r²SCAN molecular dynamics run on magnesium oxide (MgO) (Fm-3m), primary knock-on magnesium atom, bonded to 6 O, 184-atom cell at 0 K, kicked along [-1 -0.88 -0.23], 42° from pointing at a bonded neighbour, on a line that passes 0.6 Å from the Mg atom 2.9 Å ahead finished: greatest kinetic energy of any other atom (after a recoil of 11.9 eV) = 1.9 eV, greatest kinetic energy of any other atom (after a recoil of 14.3 eV) = 2.6 eV, greatest kinetic energy of any other atom (after a recoil of 17.2 eV) = 3.6 eV, greatest kinetic energy of any other atom (after a recoil of 20.6 eV) = 4.9 eV, greatest kinetic energy of any other atom (after a recoil of 24.8 eV) = 6.7 eV, greatest kinetic energy of any other atom (after a recoil of 29.7 eV) = 9.2 eV